First-principles data

monoclinic O2Zr (P21/c, No. 14), carbon substituting for oxygen complexed with silicon substituting for zirconium, charge -1, spin 1/2, on the O site with 4 Zr at a mean 2.21 Å, about C1 symmetry, nucleus: Zr with 6 O at 2.04 to 2.30 Å and 1 C at 2.38 Å, 2.38 Å from the atom with the most spin by HSE06 hybrid DFT (remark: this charge is never the stable one; the isotropic part is numerically unsure by about 3 MHz; the isotropic part lacks core polarization) -> principal ⁹¹Zr hyperfine value (smallest in size) -51.0 MHz, principal ⁹¹Zr hyperfine value (middle in size) -52.8 MHz, principal ⁹¹Zr hyperfine value (largest in size) -84.9 MHz